With evGW@r²SCAN, we obtain for Cu1 Ge1 Li1 Mg1 S1 Te3 (space group P1) a calculated min. direct gap of 1.749 eV and a median optical transition energy of 5.357 eV.